Computed values

| Crystal | Space group | Case | Functional | Result | experiment |
|---|---|---|---|---|---|
| RaBr2 | P42/mnm | - | r²SCAN+rVV10 | calculated density 4.38 g cm⁻³; crystal binding energy relative to isolated atoms 3.89 eV per atom | RaBr2 (Pnma): density = 5.79 g/cm³ (given as specific gravity) |
| CoZr2 | I4/mcm, No. 140 | spin polarisation off | r²SCAN | calculated density 7.27 g cm⁻³; density of states at the Fermi level 1.04 per eV per atom | - |
| Sr2AlSbO6 | P4/mmm | - | r²SCAN | calculated density 5.89 g cm⁻³; ΔE vs. competing phases 51 meV/atom; crystal binding energy relative to isolated atoms 5.41 eV per atom | - |
| B2 BeTi | - | spin polarisation off | r²SCAN | calculated density 3.76 g cm⁻³; crystal binding energy relative to isolated atoms 4.40 eV per atom; density of states at the Fermi level 0.24 per eV per atom | - |
| lutetium oxychloride | P4/nmm, No. 129 | - | rev-vdW-DF2 | calculated density 7.84 g cm⁻³; ΔE vs. competing phases 54 meV/atom | - |
| NiMnO4H2 | Fdd2, No. 43 | - | r²SCAN | calculated density 4.95 g cm⁻³; ΔE vs. competing phases 18 meV/atom; crystal binding energy relative to isolated atoms 4.45 eV per atom | - |
| SrSiB2N4 | P31c, No. 159 | - | r²SCAN | calculated density 3.93 g cm⁻³; crystal binding energy relative to isolated atoms 6.06 eV per atom | - |
| Cr3KAs3 | P2_1/m, No. 11 | spin polarisation off | r²SCAN | calculated density 4.70 g cm⁻³; crystal binding energy relative to isolated atoms 3.01 eV per atom; density of states at the Fermi level 0.288 per eV per atom | - |
| NiLi5O4 | Aea2, No. 41 | - | r²SCAN | calculated density 2.79 g cm⁻³; ΔE vs. competing phases 57 meV/atom; crystal binding energy relative to isolated atoms 4.15 eV per atom | - |
| O1-nickel dioxide | - | - | r²SCAN+rVV10 | calculated density 5.22 g cm⁻³; crystal binding energy relative to isolated atoms 4.46 eV per atom | - |
| TlNb(CN)3 | P-3m1 | - | r²SCAN | calculated density 4.25 g cm⁻³; ΔE vs. competing phases 618 meV/atom; crystal binding energy relative to isolated atoms 5.46 eV per atom | - |
| RuTbB2 | Pnma, No. 62 | - | GGA-PBE | calculated density 9.28 g cm⁻³; ΔE vs. competing phases -7 meV/atom; density of states at the Fermi level 0.72 per eV per atom | - |
| Pt3Ga | P63/m | - | r²SCAN | calculated density 18.07 g cm⁻³; ΔE vs. competing phases 75 meV/atom; crystal binding energy relative to isolated atoms 5.37 eV per atom; density of states at the Fermi level 0.77 per eV per atom | - |
| BaMgTe2 | I4/mcm | - | GGA-PBE | calculated density 5.13 g cm⁻³; ΔE vs. competing phases 68 meV/atom; crystal binding energy relative to isolated atoms 3.34 eV per atom | - |
| SnTl3SbSe4 | Cm, No. 8 | - | r²SCAN+rVV10 | calculated density 7.04 g cm⁻³; ΔE vs. competing phases 64 meV/atom; crystal binding energy relative to isolated atoms 3.05 eV per atom | - |
| Fe4Li5Na3O12 | C2/m, No. 12 | - | r²SCAN+U | calculated density 3.83 g cm⁻³; ΔE vs. competing phases 1 meV/atom | - |
| ZrCaGeO5 | C2/c, No. 15 | - | GGA-PBE | calculated density 4.26 g cm⁻³; ΔE vs. competing phases 5 meV/atom; crystal binding energy relative to isolated atoms 6.15 eV per atom | - |
| FeMnLu2O6 | P2_1/c, No. 14 | - | r²SCAN+U | calculated density 8.44 g cm⁻³; ΔE vs. competing phases 33 meV/atom | - |
| Rh3Te4 | C2/m | - | GGA-PBE | calculated density 8.64 g cm⁻³; ΔE vs. competing phases -9 meV/atom; crystal binding energy relative to isolated atoms 4.20 eV per atom; density of states at the Fermi level 0.56 per eV per atom | - |
| SnPdTl2S4 | I4/mcm, No. 140 | - | r²SCAN+rVV10 | calculated density 6.47 g cm⁻³; crystal binding energy relative to isolated atoms 3.59 eV per atom | - |
| TiBeP | Pnma | - | r²SCAN | calculated density 4.10 g cm⁻³; ΔE vs. competing phases 158 meV/atom; crystal binding energy relative to isolated atoms 4.68 eV per atom; density of states at the Fermi level 0.56 per eV per atom | - |
| Ba2CrWO6 | I4/mmm | - | r²SCAN+U | calculated density 7.77 g cm⁻³; ΔE vs. competing phases 34 meV/atom | - |
| ordered W0.75Mo0.25O2 | P2, No. 3 | - | r²SCAN | calculated density 9.88 g cm⁻³; ΔE vs. competing phases 41 meV/atom; crystal binding energy relative to isolated atoms 6.42 eV per atom; density of states at the Fermi level 0.21 per eV per atom | - |
| SnTl2S3 | P2_1/m, No. 11 | - | r²SCAN+rVV10 | calculated density 6.80 g cm⁻³; ΔE vs. competing phases 9 meV/atom; crystal binding energy relative to isolated atoms 3.41 eV per atom | SnTl2S3 (monoclinic, C2/m): density = 6.27 g/cm³ |